Simulation summary

According to r²SCAN, Sr2In2Si2PN5 (space group P1) has a static dielectric constant ε_0 of 14.
According to LDA, trigonal Ga2NAs (space group P3m1) ((0001) in-plane biaxial strain of +1%, no out-of-plane cell relaxation) has a DOS near E_F (about ±0.2 eV) of 0.135 states/eV per atom, a strain-induced change in total energy of 2.276 meV/atom and an avg. in-plane stress (+ = tension) of 2.275 GPa.
According to vdW-DF-cx, orthorhombic Au2GeTe3 (space group Cmc21) (same cell size and shape as Au2SiTe3) has a calculated energy gap of 0.0 eV.
At the AM05 level, tetragonal Ba4SbAs (space group P4/mmm) shows a ΔE_f of -0.8 eV/atom.
At the PET-OMAD-S (machine-learned potential) level, hexagonal KCdP (space group P-6m2) shows an average volume per atom of 28 Å^3/atom.
According to r²SCAN, monoclinic HgZn3SSe3 (space group Cm) has an average volume per atom of 23 Å^3/atom.
At the OFR2 level, triclinic Sn2PtSe3S3 (space group P1) shows a conduction-band effective mass of 0.48 m0.
According to LDA, ZrTa2Ru (space group P4mm) has an average volume per atom of 17 Å^3/atom.
At the r²SCAN level, monoclinic Y2ScIn3Se6 (space group C2/m) shows a calculated density of 5.228 g cm⁻³, a mean nearest-neighbour distance of 2.893 Å, a length of lattice vector a of 7.050 Å, a unit-cell edge length b of 12.20 Å, a unit-cell parameter c of 8.040 Å and a ∠(a, c) of the conventional cell of 107.0 deg.
According to rVV10, Zr2Sn3S7Se3 (space group P3m1) has an elastic stiffness coefficient c33 of 36.41 GPa, an elastic stiffness coefficient c44 of 9.77 GPa, a Voigt-Reuss-Hill Poisson ratio ν_VRH of 0.260 and a directional harmonic mean hole mass ⟨1/m_h*⟩⁻¹ of 0.348 m0.
According to Stillinger-Weber (force field), orthorhombic ZnHg3SSe2Te (space group Pmm2) has an average volume per atom of 27 Å^3/atom.
According to PET-OMat-S (machine-learned potential), Cd3HgS2Se2 (space group P3m1) has a ΔE_f of -0.5 eV/atom.
According to HSE, orthorhombic CaAuAg (space group Imma) has a DOS near E_F (about ±0.2 eV) of 0.468 states/eV per atom.
According to rev-vdW-DF2, trigonal In3TeIS (space group P3m1) has an average volume per atom of 31 Å^3/atom.
According to HSEsol, hexagonal Mo3Rh2Ni (space group P-6m2) has an elastic stiffness coefficient c33 of 528.1 GPa, an elastic stiffness coefficient c44 of 120.5 GPa, a Voigt-Reuss-Hill Poisson ratio ν_VRH of 0.402, a longitudinal sound speed in the polycrystalline material of 5.813 km/s, a transverse wave speed c_T in a polycrystalline solid of 2.350 km/s and a Debye characteristic temperature from elastic data of 332.0 K.
According to PET-OMat-S (machine-learned potential), InGaPAs (space group Pmn21) has a ΔE_f of -0.3 eV/atom.